{"formula": "CsCl-type NiAl(110) / CsCl-type RuAl(110) junction", "case": "layers bottom-up, max. strain 2.1%, close-packed directions parallel", "xc": "PBEsol + Landauer transport", "remark": "the same calculation in r2SCAN missed its lab check on sharp joins of pure metals; an idealized interface", "RA product [fΩ m²]": 1.34, "mean probability of reflection for electrons arriving from the underlying NiAl [%]": 55.2, "⟨R⟩ from the top RuAl side [%]": 66.6, "conductance per area from the Landauer formula [×10¹⁵ S/m²]": 0.4542}
{"formula": "Si-rich antiphase boundary on (0 0 1) with displacement vector 1/3[0 0 -1] in C11b MoSi2", "xc": "r²SCAN + Landauer transport", "remark": "this method missed its lab check on pure metals' clean boundaries; sensitive to the cell, as the crystal has few channels", "RA product [fΩ m²]": 2.63, "⟨R⟩, average electron reflection probability [%]": 24.1, "conductance per area from the Landauer formula [×10¹⁵ S/m²]": 0.09162}
{"formula": "hcp Ru asymmetric GB, 77°, (9 -5 -4 -3)/(-3 8 -5 -7)", "xc": "PBEsol + Landauer transport", "remark": "the same calculation in r2SCAN missed its lab check", "RA product [fΩ m²]": 0.706, "average electron reflection coefficient, incident from the (9 -5 -4 -3) grain [%]": 51.0, "average electron reflection coefficient, incident from the (-3 8 -5 -7) grain [%]": 54.6, "conductance per area from the Landauer formula [×10¹⁵ S/m²]": 0.7479}
{"formula": "fcc Rh(111)/hcp Ru(0001)/fcc Rh(111) heterostructure with an Ru thickness of 4 atomic planes", "case": "listed from the bottom up, strained by up to 0.4%, close-packed rows parallel, the two leads twinned", "xc": "PBEsol + Landauer transport", "remark": "the same calculation in r2SCAN missed its lab check on sharp joins of pure metals; an idealized interface", "RA product [fΩ m²]": 0.477, "⟨R⟩, average electron reflection probability [%]": 51.2, "conductance per area from the Landauer formula [×10¹⁵ S/m²]": 1.072}